Simulation summary

With rev-vdW-DF2, we obtain for the reaction ZrI4* + Si* → ZrI3* + SiI* on Si-terminated ZrSi2(021) (axes c < a < b) a transition-state Zr–I bond length for the bond being broken of 2.96 Å, a length of the forming I-Si bond in the transition state of 3.79 Å, an abs(ν_imag) at the TS, rigid slab of 10 cm-1, a q_ads(TS), net Bader charge of -0.28 e and a zero-point energy correction to the forward activation energy of -0.01 eV.